{"formula": "orthorhombic AgCoCu4Sn2", "sg": "Pmm2", "case": "under biaxial strain of +1% in the (010) plane", "xc": "DFT (r2SCAN)", "cell parameter a [Å]": 4.353, "unit-cell parameter b [Å]": 5.577, "unit-cell edge length c [Å]": 4.923, "density ρ [g/cm³]": 9.147, "average nearest-neighbor distance ⟨d_NN⟩ [Å]": 2.611, "min. Sn–1NN distance [Å]": 2.653}
{"formula": "orthorhombic Pd5V", "sg": "Cmmm", "case": "under biaxial strain of -0.8% in the (100) plane", "xc": "DFT (r2SCAN)", "distance from V to its farthest first-shell neighbor [Å]": 2.755, "ε_⊥ (normal to the (100) plane) [%]": 1.053}
{"formula": "tetragonal CuScZr", "sg": "P4/nmm", "xc": "SevenNet-l3i5 (machine-learned potential)", "Hill-averaged shear modulus G_H [GPa]": 30.06, "modulus of elasticity (Hill average) [GPa]": 80.05, "stiffness matrix element C11 [GPa]": 123.8, "stiffness matrix element C12 [GPa]": 50.27, "stiffness matrix element C13 [GPa]": 65.84, "stiffness matrix element C33 [GPa]": 101.2}
{"formula": "alpha-triphosphorus pentanitride", "sg": "C2/c", "xc": "revPBE0", "calculated band gap E_g [eV]": 5.9, "experiment": "P3N5 (amorphous): optical gap 5.1 eV (film, approximate value)"}
{"formula": "scheelite-type barium molybdate", "case": "under biaxial strain of +3% in the (001) plane", "xc": "hybrid DFT (HSE06)", "ε_⊥ (normal to the (001) plane) [%]": -2.870}
{"formula": "orthorhombic C4H6I2N2Zn", "sg": "Cmcm", "case": "at 8 gigapascals", "xc": "rVV10", "calculated minimum direct band gap [eV]": 2.722}
{"formula": "tetragonal Cs2F5ORbV", "sg": "I4mm", "xc": "DFT-PBEsol", "electron effective mass [m_e]": 3.68}
{"formula": "Na2TiWN4", "sg": "I-4", "xc": "PBEsol0+SOC", "remark": "without LO-TO splitting", "highest-frequency Γ mode without LO–TO splitting [cm^-1]": 1035}
{"formula": "monoclinic cadmium tin arsenide", "sg": "Cm", "xc": "DFT (r2SCAN)", "density ρ [g/cm³]": 5.514, "average nearest-neighbor distance ⟨d_NN⟩ [Å]": 2.607, "cell parameter a [Å]": 7.520, "unit-cell parameter b [Å]": 4.346, "unit-cell edge length c [Å]": 7.455, "β (conventional cell) [°]": 109.6, "experiment": "CdSnAs2 (chalcopyrite, I-42d): density 5.72 g/cm³"}
{"formula": "cubic CuRu", "sg": "Pm-3m", "xc": "HSEsol", "calculated band gap E_g [eV]": 0.0}
{"formula": "PdIn2Br4Cl2", "sg": "I4/mmm", "xc": "DFT-PBEsol", "calculated band gap E_g [eV]": 0.0}
{"formula": "monoclinic As3Nb4PRh4", "sg": "Pm", "xc": "r²SCAN+rVV10", "DOS within ~0.4 eV of E_F [states/eV per atom]": 0.593}